Relaxed structures from a DFT study of these cases:
- an O vacancy with added 2 H near the interface of orthorhombic Hf0.5Zr0.5O2(100) on amorphous SiO2
- an O vacancy near the interface of orthorhombic Hf0.5Zr0.5O2(100) on amorphous SiO2

They can include metastable forms and reference structures, such as a clean host or a free molecule. Learned potentials proposed many of the starting structures, and made any amorphous part.

A periodic cell (H2Hf25O173Si37Zr25, charge +3, net moment 1 μB), relaxed in r2SCAN:
262
Lattice="11.3069 0 0 0.0483 11.343 0 0 0 25.8547" pbc="T T T"
O 11.163 10.275 0.024
O 6.717 1.054 0.146
O 2.85 5.999 0.136
O 4.929 7.644 0.189
O 7.247 8.824 0.241
O 9.29 1.862 0.275
O 0.313 6.755 0.299
O 4.853 4.084 0.404
O 2.428 10.905 0.358
Zr 2.428 1.826 0.915
Zr 9.102 4.097 0.906
Hf 1.071 4.944 0.879
Hf 3.538 9.266 0.983
Zr 11.281 8.593 1.146
Zr 4.632 5.833 1.237
Zr 6.821 10.677 1.24
Hf 5.914 2.753 1.338
Hf 10.458 0.596 1.413
Hf 8.222 7.382 1.368
O 8.789 10.719 1.739
O 4.251 1.571 1.774
O 10.907 3.674 1.812
O 6.579 6.175 1.838
O 1.848 8.433 1.863
O 7.69 3.306 2.417
O 2.031 3.402 2.43
O 5.32 10.087 2.397
O 0.928 1.08 2.461
O 9.908 7.912 2.532
O 8.892 5.592 2.567
O 4.163 7.914 2.62
O 6.497 1.009 2.738
O 3.239 5.58 2.655
O 11.039 10.216 2.674
O 0.71 6.109 2.931
O 5.294 3.979 3.021
O 7.481 8.65 2.962
O 9.787 1.601 3.116
O 3.005 10.723 3.054
Zr 4.595 0.501 3.588
Zr 0.267 2.838 3.579
Zr 7.049 5.096 3.607
Zr 2.421 7.316 3.56
Zr 9.262 9.683 3.679
Hf 5.637 8.585 3.918
Hf 7.951 1.801 3.994
Hf 3.424 4.062 3.982
Hf 10.305 6.288 3.969
Hf 1.247 10.881 3.958
O 3.483 1.968 4.472
O 10.329 4.22 4.514
O 5.817 6.522 4.462
O 1.243 8.779 4.487
O 8.097 11.087 4.538
O 9.577 8.074 5.034
O 5.066 10.33 5.031
O 0.504 1.276 5.053
O 7.303 3.542 5.058
O 2.753 5.805 5.118
O 1.671 3.547 5.229
O 8.46 5.816 5.197
O 3.936 8.083 5.238
O 6.176 1.285 5.332
O 10.697 10.376 5.265
O 4.674 4.243 5.716
O 0.168 6.491 5.723
O 6.959 8.802 5.672
O 2.442 11.062 5.747
O 9.164 1.998 5.796
Zr 9.124 4.077 6.245
Zr 4.576 6.343 6.229
Zr 0.101 8.606 6.211
Zr 6.858 10.871 6.248
Zr 2.306 1.791 6.261
Hf 8.116 7.399 6.533
Hf 10.377 0.609 6.588
Hf 5.852 2.879 6.611
Hf 1.383 5.122 6.625
Hf 3.654 9.667 6.575
O 6.427 6.209 7.102
O 1.946 8.514 7.119
O 4.144 1.725 7.187
O 10.947 3.96 7.201
O 8.68 10.838 7.213
O 9.892 7.937 7.619
O 0.805 1.139 7.655
O 7.626 3.431 7.712
O 3.165 5.65 7.705
O 5.401 10.241 7.666
O 8.779 5.671 7.834
O 11.079 10.186 7.8
O 2.018 3.383 7.934
O 4.306 7.982 7.857
O 6.538 1.158 7.982
O 7.521 8.536 8.321
O 5.265 3.94 8.435
O 0.774 6.242 8.357
O 3.054 10.814 8.396
O 9.742 1.702 8.557
Zr 2.528 7.44 8.85
Zr 9.273 9.643 8.784
Zr 4.731 0.639 8.927
Zr 0.2 2.885 8.94
Zr 6.924 5.238 8.885
Hf 10.234 6.355 9.125
Hf 1.213 10.844 9.142
Hf 7.878 2.019 9.247
Hf 3.436 4.074 9.317
Hf 5.704 8.736 9.254
O 1.215 8.784 9.645
O 5.729 6.647 9.702
O 10.259 4.288 9.851
O 3.577 1.988 10.002
O 0.548 1.207 10.215
O 9.641 8.095 10.184
O 2.75 5.849 10.274
O 10.635 10.349 10.336
O 5.146 10.482 10.288
O 7.367 3.718 10.438
O 8.412 5.998 10.405
O 3.905 8.236 10.546
O 6.304 1.447 10.637
O 1.623 3.554 10.615
O 7.089 9.023 10.935
O 4.71 4.355 11.049
O 11.298 6.503 11.028
O 2.227 10.874 11.151
O 9.104 2.167 11.391
Zr 4.464 6.458 11.444
Zr 0.161 8.594 11.404
Zr 2.238 1.605 11.531
Zr 9.067 4.394 11.551
Hf 10.311 0.393 11.715
Hf 8.276 7.593 11.712
Zr 6.662 10.979 11.706
Hf 1.297 5.277 11.874
H 8.441 1.811 12.011
Hf 5.905 3.096 12.118
O 6.437 6.584 12.178
O 1.843 8.223 12.274
Hf 3.335 9.554 12.327
O 8.535 11.206 12.278
O 10.898 4.006 12.515
O 0.408 1.522 12.721
O 9.844 8.254 12.84
O 3.06 5.86 12.86
O 3.527 1.054 12.961
O 8.788 5.916 13.017
O 11.017 10.339 13.006
O 5.163 10.431 13.141
O 6.126 1.303 13.159
O 7.461 3.908 13.217
O 4.615 7.829 13.223
O 1.952 3.377 13.275
Si 0.348 2.948 13.471
O 4.583 3.48 13.594
Si 6.082 7.326 13.611
O 7.23 8.501 13.592
Si 4.818 0.564 13.831
O 0.837 5.884 13.781
Si 10.363 9.248 14.034
Si 7.845 5.225 14.181
O 2.647 9.906 14.154
H 7.796 8.862 14.323
Si 3.215 3.566 14.422
Si 2.31 6.165 14.352
O 6.55 6.157 14.642
O 0.302 8.677 14.835
O 11.063 2.763 14.902
O 9.123 9.477 15.087
O 2.942 4.943 15.207
O 2.571 7.494 15.2
Si 1.875 8.958 15.203
O 4.77 0.703 15.441
O 2.878 2.377 15.463
O 8.715 4.998 15.499
O 0.352 0.307 15.934
Si 11.07 1.787 16.202
Si 4.092 1.86 16.409
O 9.543 7.33 16.473
O 9.508 1.599 16.557
O 5.047 3.178 16.557
Si 9.21 8.904 16.674
O 1.777 9.587 16.697
Si 9.435 5.741 16.777
O 10.827 4.98 17.069
Si 0.541 10.54 17.139
O 0.572 2.61 17.323
O 7.493 3.064 17.319
O 10.438 9.719 17.326
O 7.771 9.111 17.411
Si 8.699 2.152 17.848
Si 6.042 3.574 17.783
O 3.643 1.407 17.892
Si 11.105 3.775 18.146
O 8.642 5.543 18.141
O 6.105 5.147 18.18
O 0.762 0.031 18.487
O 8.103 0.889 18.636
O 9.744 3.06 18.701
Si 7.062 8.89 18.907
Si 7.346 5.79 19.048
O 5.565 2.71 19.058
O 5.449 9.02 19.161
O 7.341 7.367 19.312
Si 4.242 1.833 19.368
O 0.693 4.282 19.353
O 1.264 6.871 19.662
O 7.777 9.945 19.89
Si 8.44 0.046 19.971
O 0.57 9.357 19.987
Si 0.305 10.934 19.968
O 4.687 0.504 20.138
O 10.057 11.205 20.122
O 3.289 2.655 20.402
Si 1.165 5.416 20.37
O 3.076 8.694 20.396
O 7.49 5.037 20.458
Si 1.536 8.213 20.535
Si 4.679 8.756 20.592
O 2.633 5.104 20.938
O 1.007 0.408 21.117
O 7.953 0.9 21.223
O 5.087 4.358 21.188
O 5.194 7.402 21.325
Si 3.576 3.909 21.425
O 0.164 5.505 21.643
Si 4.685 0.119 21.718
Si 6.581 4.593 21.718
O 5.066 9.893 21.683
O 1.036 7.939 22.061
O 7.194 3.231 22.304
O 3.264 0.372 22.388
Si 7.223 1.633 22.424
Si 1.695 0.625 22.544
O 5.742 1.008 22.557
Si 0.423 6.618 22.794
O 6.487 5.744 22.858
Si 5.459 6.997 22.871
O 3.394 3.668 23.027
O 1.408 2.109 23.132
O 4.073 6.674 23.633
O 10.374 6.766 23.656
O 6.17 8.204 23.718
O 1.204 10.906 23.66
O 8.092 1.351 23.772
O 1.58 6.201 23.837
Si 2.519 2.832 24.099
Si 2.801 6.925 24.624
O 3.317 1.722 24.955
O 2.627 8.456 25.14
Si 10.168 6.43 25.235
Si 5.878 8.666 25.213
Si 1.12 11.095 25.239
Si 7.918 1.879 25.257
O 1.867 3.565 25.457
O 10.666 4.771 25.485
O 7.425 3.384 25.625
O 5.2 10.089 25.609
O 0.586 1.221 25.782
O 8.626 5.884 25.8
O 9.666 7.978 25.834

A periodic cell (H2Hf25O173Si37Zr25, charge +3, net moment 1 μB), relaxed in r2SCAN:
262
Lattice="11.3069 0 0 0.0483 11.343 0 0 0 25.8547" pbc="T T T"
O 11.166 10.264 0.018
O 2.857 5.987 0.124
O 6.726 1.032 0.159
O 4.935 7.631 0.182
O 7.252 8.804 0.244
O 9.292 1.843 0.281
O 0.322 6.737 0.295
O 4.843 4.051 0.438
O 2.431 10.89 0.352
Zr 2.439 1.806 0.916
Zr 9.116 4.074 0.915
Hf 1.08 4.931 0.894
Hf 3.536 9.249 0.984
Zr 11.286 8.576 1.133
Zr 4.633 5.823 1.228
Zr 6.828 10.655 1.248
Hf 10.466 0.577 1.416
Hf 5.921 2.727 1.361
Hf 8.226 7.349 1.361
O 8.795 10.693 1.743
O 4.261 1.531 1.782
O 10.923 3.641 1.819
O 6.587 6.133 1.837
O 1.849 8.412 1.87
O 7.708 3.274 2.441
O 2.046 3.365 2.449
O 5.337 10.057 2.415
O 0.94 1.044 2.46
O 9.919 7.878 2.521
O 8.907 5.559 2.558
O 4.168 7.884 2.61
O 3.26 5.542 2.656
O 11.042 10.186 2.669
O 6.509 0.979 2.76
O 0.726 6.071 2.925
O 7.489 8.612 2.96
O 3.02 10.679 3.047
O 9.796 1.568 3.128
O 5.314 3.916 3.059
Zr 4.607 0.466 3.592
Zr 0.281 2.802 3.585
Zr 7.061 5.056 3.61
Zr 2.43 7.287 3.56
Zr 9.262 9.643 3.665
Hf 5.64 8.55 3.921
Hf 1.263 10.83 3.947
Hf 7.963 1.771 4.018
Hf 3.443 4.018 3.989
Hf 10.318 6.253 3.963
O 3.493 1.919 4.486
O 10.35 4.186 4.524
O 5.818 6.483 4.45
O 1.248 8.737 4.495
O 8.121 11.056 4.557
O 0.517 1.223 5.042
O 9.587 8.033 5.02
O 5.064 10.301 5.047
O 7.317 3.508 5.096
O 2.765 5.763 5.112
O 1.684 3.5 5.242
O 8.472 5.772 5.165
O 3.938 8.047 5.232
O 10.706 10.316 5.251
O 6.201 1.252 5.369
O 4.675 4.181 5.745
O 0.174 6.459 5.726
O 6.961 8.771 5.656
O 9.184 1.958 5.819
O 2.439 11.024 5.754
Zr 4.586 6.294 6.227
Zr 0.092 8.57 6.239
Zr 2.33 1.749 6.272
Zr 9.132 4.045 6.253
Zr 6.864 10.834 6.257
Hf 10.404 0.533 6.529
Hf 8.132 7.354 6.495
Hf 1.403 5.093 6.614
Hf 3.657 9.633 6.573
Hf 5.877 2.837 6.666
O 6.443 6.126 7.059
O 1.944 8.5 7.122
O 4.159 1.666 7.224
O 10.965 3.912 7.211
O 8.652 10.783 7.243
O 0.793 1.137 7.646
O 9.868 7.933 7.613
O 3.178 5.633 7.704
O 5.414 10.194 7.707
O 7.673 3.376 7.786
O 8.815 5.641 7.78
O 4.308 7.951 7.829
O 11.039 10.187 7.826
O 2.057 3.372 7.941
O 6.52 1.117 8.069
O 0.794 6.221 8.335
O 7.476 8.381 8.262
O 3.058 10.772 8.408
O 9.725 1.64 8.515
O 5.287 3.908 8.457
Zr 6.968 5.229 8.862
Zr 2.521 7.419 8.856
Zr 9.119 9.578 8.857
Zr 4.729 0.579 8.983
Zr 0.288 2.936 8.957
H 9.985 0.918 9.109
Hf 10.258 6.331 9.11
Hf 1.2 10.825 9.128
Hf 5.68 8.668 9.215
Hf 3.479 4.053 9.34
Hf 7.778 2.017 9.446
O 5.698 6.601 9.645
O 1.204 8.8 9.638
O 10.289 4.305 9.815
O 3.556 1.957 9.988
O 0.503 1.209 10.181
O 9.732 8.056 10.157
O 2.756 5.818 10.271
O 8.423 5.982 10.342
O 5.166 10.364 10.399
O 10.527 10.416 10.361
O 7.261 3.738 10.496
O 3.879 8.184 10.481
O 1.618 3.546 10.611
O 7.51 9.329 10.579
O 6.252 1.351 10.716
O 0.045 6.524 10.998
O 4.673 4.309 11.106
O 2.218 10.89 11.136
O 9.137 2.184 11.178
Zr 4.456 6.421 11.442
Zr 0.145 8.65 11.399
Zr 2.218 1.602 11.525
Zr 9.053 4.32 11.507
Hf 10.223 0.531 11.716
Hf 8.313 7.651 11.651
Zr 6.613 10.838 11.84
Hf 1.29 5.304 11.889
O 6.439 6.711 12.034
Hf 5.901 3.088 12.233
O 1.823 8.224 12.26
Hf 3.306 9.531 12.308
O 10.888 4.036 12.504
O 0.385 1.561 12.695
O 8.501 11.324 12.687
O 9.853 8.274 12.822
O 3.063 5.89 12.878
O 8.811 5.953 12.905
O 3.497 1.154 12.976
O 10.97 10.393 12.979
O 4.592 7.913 13.112
O 7.151 8.839 13.09
O 5.058 10.484 13.183
O 6.101 1.295 13.251
O 1.928 3.417 13.294
O 7.37 4.048 13.257
Si 6.146 7.618 13.41
Si 0.329 2.983 13.466
H 8.504 11.09 13.632
O 4.566 3.513 13.673
O 0.83 5.929 13.78
Si 4.745 0.617 13.878
Si 10.354 9.29 14.017
Si 7.839 5.41 14.113
O 2.61 9.951 14.119
Si 2.3 6.211 14.362
Si 3.174 3.607 14.461
O 6.674 6.525 14.505
O 0.298 8.693 14.795
O 11.006 2.782 14.877
O 9.162 9.639 15.063
O 2.901 4.988 15.235
O 2.579 7.551 15.183
Si 1.853 9.003 15.183
O 8.665 5.128 15.449
O 4.677 0.726 15.486
O 2.812 2.422 15.497
O 0.328 0.364 15.938
Si 11.03 1.835 16.199
Si 4.022 1.9 16.447
O 9.509 7.436 16.43
O 9.47 1.645 16.563
O 4.988 3.21 16.575
Si 9.171 9.013 16.619
Si 9.395 5.848 16.732
O 1.747 9.636 16.673
O 10.781 5.069 17.026
Si 0.514 10.585 17.134
O 0.527 2.688 17.299
O 7.45 3.116 17.308
O 10.408 9.78 17.333
O 7.737 9.206 17.379
Si 8.667 2.224 17.847
Si 5.999 3.619 17.783
O 3.586 1.452 17.932
Si 11.067 3.87 18.107
O 8.595 5.621 18.089
O 6.059 5.196 18.164
O 0.765 0.064 18.485
O 8.081 0.972 18.658
O 9.71 3.156 18.676
Si 7.042 8.96 18.873
Si 7.308 5.854 19.01
O 5.533 2.759 19.065
O 5.432 9.095 19.159
O 0.681 4.37 19.3
O 7.3 7.429 19.271
Si 4.219 1.873 19.391
O 1.3 6.933 19.668
O 7.779 9.993 19.866
Si 8.433 0.094 19.966
O 0.554 9.401 20.012
Si 0.299 10.978 19.965
O 4.684 0.542 20.148
O 10.054 11.271 20.109
Si 1.169 5.468 20.348
O 3.271 2.677 20.441
O 7.463 5.094 20.418
O 3.073 8.779 20.434
Si 1.54 8.27 20.556
Si 4.682 8.819 20.597
O 2.621 5.127 20.94
O 1.005 0.449 21.116
O 7.942 0.912 21.24
O 5.076 4.386 21.205
O 5.184 7.45 21.314
Si 3.564 3.941 21.446
O 0.156 5.546 21.614
Si 4.69 0.162 21.728
Si 6.582 4.633 21.692
O 5.102 9.943 21.694
O 1.033 7.969 22.077
O 7.219 3.278 22.272
O 3.262 0.379 22.397
Si 7.218 1.681 22.42
Si 1.694 0.641 22.545
O 5.725 1.083 22.561
O 6.497 5.785 22.833
Si 0.424 6.633 22.785
Si 5.457 7.027 22.853
O 3.385 3.7 23.049
O 1.412 2.121 23.147
O 4.077 6.687 23.621
O 10.377 6.748 23.657
O 6.167 8.226 23.712
O 1.2 10.913 23.653
O 8.08 1.389 23.771
O 1.583 6.2 23.821
Si 2.525 2.837 24.111
Si 2.802 6.918 24.614
O 3.327 1.719 24.957
O 2.624 8.444 25.145
Si 10.176 6.406 25.233
Si 5.882 8.661 25.215
Si 1.122 11.088 25.234
Si 7.916 1.871 25.269
O 1.876 3.553 25.479
O 10.677 4.751 25.498
O 5.204 10.08 25.627
O 7.421 3.37 25.657
O 0.591 1.211 25.788
O 8.634 5.856 25.795
O 9.669 7.955 25.83

A periodic cell (H2Hf25O173Si37Zr25, charge +3, net moment 1 μB), relaxed in r2SCAN:
262
Lattice="11.3069 0 0 0.0483 11.343 0 0 0 25.8547" pbc="T T T"
O 11.168 10.285 0.012
O 6.728 1.059 0.149
O 2.856 6.005 0.139
O 4.936 7.652 0.189
O 7.256 8.825 0.241
O 9.298 1.867 0.273
O 0.319 6.754 0.295
O 2.434 10.909 0.347
O 4.858 4.081 0.419
Zr 2.446 1.83 0.908
Zr 9.113 4.099 0.906
Hf 1.079 4.944 0.872
Hf 3.546 9.278 0.988
Zr 11.296 8.599 1.128
Zr 4.644 5.841 1.23
Zr 6.835 10.681 1.234
Hf 5.929 2.755 1.348
Hf 10.473 0.603 1.406
Hf 8.235 7.38 1.365
O 8.802 10.72 1.734
O 4.27 1.565 1.768
O 10.921 3.671 1.807
O 6.592 6.171 1.839
O 1.858 8.433 1.862
O 0.949 1.081 2.444
O 7.712 3.307 2.428
O 2.049 3.407 2.429
O 5.348 10.086 2.401
O 9.93 7.911 2.521
O 8.907 5.594 2.564
O 4.177 7.921 2.619
O 6.517 1.013 2.747
O 3.277 5.576 2.666
O 11.056 10.217 2.655
O 0.732 6.1 2.925
O 5.32 3.958 3.042
O 7.5 8.642 2.963
O 3.034 10.713 3.021
O 9.805 1.6 3.117
Zr 4.619 0.5 3.584
Zr 0.288 2.846 3.571
Zr 7.063 5.097 3.612
Zr 2.439 7.309 3.553
Zr 9.272 9.683 3.662
Hf 5.653 8.584 3.922
Hf 1.279 10.87 3.925
Hf 7.971 1.806 4.005
Hf 3.451 4.056 3.991
Hf 10.322 6.289 3.96
O 3.499 1.96 4.462
O 10.351 4.226 4.515
O 5.834 6.522 4.463
O 1.272 8.774 4.48
O 8.131 11.095 4.546
O 0.531 1.264 5.011
O 9.594 8.075 5.026
O 5.08 10.335 5.03
O 7.327 3.55 5.084
O 2.771 5.803 5.119
O 1.691 3.541 5.237
O 8.478 5.823 5.189
O 3.957 8.082 5.244
O 10.728 10.357 5.224
O 6.207 1.291 5.35
O 4.694 4.239 5.731
O 0.186 6.496 5.717
O 6.973 8.81 5.669
O 2.457 11.058 5.729
O 9.197 2.013 5.805
Zr 4.587 6.344 6.243
Zr 0.127 8.601 6.2
Zr 2.331 1.782 6.256
Zr 9.144 4.095 6.254
Zr 6.871 10.877 6.264
Hf 10.419 0.587 6.49
Hf 8.134 7.405 6.521
Hf 5.888 2.882 6.641
Hf 1.408 5.132 6.622
Hf 3.672 9.667 6.575
O 6.443 6.217 7.097
O 1.955 8.523 7.12
O 4.16 1.736 7.183
O 10.967 3.953 7.204
O 8.697 10.846 7.201
O 0.791 1.179 7.613
O 9.908 7.957 7.615
O 3.178 5.673 7.711
O 5.408 10.246 7.671
O 7.682 3.428 7.769
O 8.804 5.699 7.82
O 11.088 10.215 7.771
O 2.063 3.411 7.939
O 4.302 7.994 7.872
O 6.534 1.166 8.021
O 0.785 6.248 8.349
O 7.522 8.537 8.317
O 5.292 3.949 8.447
O 3.052 10.836 8.373
O 9.739 1.659 8.511
Zr 9.275 9.629 8.759
Zr 4.725 0.648 8.937
Zr 6.954 5.271 8.884
Zr 2.519 7.455 8.868
Zr 0.305 2.974 8.957
H 10.064 0.988 9.129
Hf 10.252 6.385 9.147
Hf 1.223 10.861 9.123
Hf 5.706 8.737 9.274
Hf 7.789 2.066 9.395
Hf 3.48 4.09 9.352
O 1.172 8.819 9.63
O 5.724 6.647 9.708
O 10.308 4.345 9.823
O 3.548 1.991 10.004
O 0.566 1.249 10.136
O 9.635 8.133 10.198
O 2.754 5.862 10.276
O 5.132 10.484 10.291
O 10.543 10.48 10.3
O 8.439 5.984 10.393
O 7.271 3.773 10.474
O 1.621 3.584 10.613
O 3.891 8.242 10.558
O 6.237 1.457 10.66
O 7.071 9.013 10.945
O 11.322 6.573 11.017
O 9.135 2.193 11.125
O 4.682 4.349 11.089
O 2.186 10.868 11.133
Zr 0.132 8.698 11.411
Zr 2.192 1.596 11.529
Zr 9.064 4.294 11.515
Zr 4.455 6.458 11.465
Hf 10.101 0.485 11.74
Hf 8.279 7.566 11.723
Zr 6.627 10.974 11.749
Hf 1.261 5.317 11.878
Hf 5.902 3.09 12.183
O 6.429 6.575 12.181
O 1.805 8.254 12.271
Hf 3.305 9.562 12.329
O 8.462 11.116 12.392
O 10.888 4.02 12.51
O 0.333 1.534 12.676
O 9.843 8.239 12.848
O 3.026 5.876 12.865
O 3.466 1.007 12.966
O 8.78 5.875 12.988
O 10.976 10.353 12.97
O 6.061 1.286 13.18
O 4.608 7.812 13.237
O 5.134 10.409 13.163
O 1.929 3.353 13.274
O 7.447 3.878 13.263
Si 0.321 2.945 13.457
O 4.548 3.466 13.62
Si 6.08 7.313 13.619
O 7.227 8.486 13.592
Si 4.759 0.54 13.848
O 0.807 5.891 13.787
Si 10.344 9.272 14.021
Si 7.856 5.212 14.177
O 2.64 9.905 14.166
H 7.789 8.866 14.317
Si 3.174 3.557 14.435
Si 2.28 6.168 14.361
O 6.559 6.145 14.645
O 0.283 8.711 14.835
O 11.047 2.761 14.892
O 9.105 9.488 15.081
O 2.901 4.938 15.21
O 2.539 7.495 15.211
Si 1.854 8.965 15.211
O 4.717 0.684 15.458
O 2.844 2.375 15.483
O 8.734 5.005 15.494
O 0.345 0.314 15.93
Si 11.06 1.792 16.197
Si 4.062 1.856 16.423
O 9.541 7.343 16.475
O 9.501 1.602 16.558
O 5.028 3.166 16.562
Si 9.198 8.915 16.665
O 1.761 9.592 16.707
Si 9.438 5.753 16.774
O 10.831 5 17.078
Si 0.525 10.548 17.138
O 0.562 2.62 17.315
O 7.482 3.061 17.317
O 10.419 9.735 17.325
O 7.757 9.117 17.404
Si 8.694 2.158 17.847
Si 6.03 3.569 17.781
O 3.621 1.408 17.91
Si 11.101 3.784 18.143
O 8.632 5.545 18.13
O 6.095 5.143 18.177
O 0.743 0.044 18.484
O 8.106 0.894 18.642
O 9.738 3.071 18.696
Si 7.055 8.893 18.901
Si 7.338 5.791 19.038
O 5.558 2.709 19.06
O 5.444 9.026 19.162
O 7.328 7.367 19.301
Si 4.236 1.833 19.377
O 0.694 4.28 19.354
O 1.261 6.874 19.659
O 7.774 9.944 19.885
Si 8.437 0.044 19.973
O 0.578 9.365 19.982
Si 0.301 10.94 19.966
O 4.69 0.505 20.144
O 10.053 11.199 20.137
O 3.288 2.655 20.415
Si 1.167 5.418 20.366
O 3.077 8.693 20.4
O 7.49 5.043 20.451
Si 1.536 8.216 20.532
Si 4.679 8.759 20.594
O 2.637 5.111 20.932
O 1.009 0.42 21.109
O 7.947 0.896 21.225
O 5.089 4.365 21.185
O 5.198 7.405 21.326
Si 3.578 3.917 21.425
O 0.171 5.503 21.644
Si 4.688 0.12 21.723
Si 6.583 4.598 21.712
O 5.067 9.894 21.689
O 1.033 7.943 22.057
O 7.194 3.234 22.299
O 3.265 0.374 22.388
Si 7.221 1.636 22.423
Si 1.697 0.633 22.535
O 5.742 1.01 22.565
Si 0.429 6.619 22.791
O 6.491 5.746 22.856
Si 5.465 7 22.871
O 3.399 3.682 23.028
O 1.415 2.117 23.126
O 4.08 6.681 23.639
O 1.204 10.914 23.649
O 10.378 6.763 23.652
O 6.179 8.206 23.718
O 8.095 1.361 23.771
O 1.586 6.209 23.836
Si 2.526 2.837 24.093
Si 2.806 6.932 24.625
O 3.327 1.725 24.946
O 2.629 8.461 25.145
Si 10.175 6.429 25.23
Si 5.886 8.671 25.212
Si 1.127 11.105 25.229
Si 7.926 1.886 25.257
O 1.879 3.569 25.453
O 10.673 4.77 25.482
O 7.432 3.389 25.632
O 5.21 10.095 25.61
O 0.597 1.23 25.774
O 8.634 5.884 25.798
O 9.674 7.98 25.826
